{"compound": "4H-SiC", "space_group": "P63mc", "system": "S on C's site next to Ti on Si's site, 4H polytype, charge 0, spin 1, on the quasi-cubic site of C and the quasi-cubic site of Si, about C3v symmetry, nucleus: Si with 4 C at 1.83 to 1.94 Å, 2.71 Å from the atom with the most spin, mean of 3 alike", "method": "HSE", "remark": "the isotropic part lacks core polarization", "isotropic HFCC of ²⁹Si [MHz]": -10.9, "silicon-29 dipolar hyperfine coupling constant (A∥ − A_iso)/2 [MHz]": -0.45}